Computed values

Rb$_{2}$AgSbCl$_{6}$ in #225, (111) biaxial strain, ε = -1.2%; DFT-LDA; volume per atom: 27 A^3/atom
Sn$_{3}$Ge$_{9}$Si$_{4}$ in #156; DFT (PBEsol); a-axis lattice constant: 4.077 Å; length of lattice vector c: 26.78 Å; ρ: 4.832 g/cc; mean nearest-neighbor separation: 2.460 Å
IrAuGe2 in Pmn21; RPBE (remark: doubtful: it includes the strain energy of another functional's geometry); formation energy per atom: 0.0 eV atom⁻¹
WMoSe$_{4}$, sheet, under an in-plane biaxial strain of -2%; GFN1-xTB (tight binding); electron effective mass m*: 0.71 m0
θ-Al$_{2}$O$_{3}$ in #12; SevenNet-l3i5 (machine-learned potential); formation energy per atom: -3.0 eV atom⁻¹; vs experiment: Al2O3 (α (corundum), R-3c): formation enthalpy -1669.8 kJ/mol, or -3.4612 eV/atom (298 K)
TiW$_{2}$NbSi$_{4}$ in #25; DFT-LDA; density of states within about 0.2 eV of the Fermi energy: 0.488 states/eV per atom
HfS$_{2}$ in #14; DFT (PBE); volume per atom: 20 A^3/atom
wurtzite ZnO in P63mc; DFT (PBE); theoretical minimum vertical band gap: 0.867 eV; vs experiment: band gap 3.3 eV (adamantine, 300 K)
BaMgC2O6 in R-3m, started as R-3m; HSE06@PBE; theoretical minimum vertical band gap: 6.258 eV
PdNi$_{3}$Ge$_{4}$ in #6, (010) biaxial strain, ε = -0.8%; DFT (PBEsol); density of states within about 0.2 eV of the Fermi energy: 0.285 states/eV per atom; ΔE vs. the undeformed cell: 0.630 meV per atom; avg. in-plane stress (+ = tension): -0.997 GPa
In$_{2}$Ga$_{3}$Sb$_{5}$ in #119, (001) biaxial strain, ε = +1.6%; DFT (PBEsol); volume per atom: 31 A^3/atom
MnBi$_{2}$Te$_{4}$, sheet, under an in-plane biaxial strain of +3%; DFT (PBEsol); mean nearest-neighbor separation: 2.986 Å; geometric thickness (center to center of the outermost atoms): 10.42 Å; shortest center-to-vertex distance in the Te coordination polyhedron: 2.917 Å; maximum first-shell bond length around tellurium: 3.037 Å
Ta$_{3}$Hf$_{2}$N$_{5}$ in #38; r2SCAN meta-GGA; volume per atom: 11 A^3/atom
AuAsSn$_{2}$O$_{6}$ in #25; DFT (PBE); volume per atom: 14 A^3/atom
Ru$_{2}$Si in #62; r2SCAN meta-GGA; volume per atom: 13 A^3/atom
Sc$_{2}$O$_{2}$Se in #119; HSEsol; theoretical band gap E$_{g}$: 1.8 eV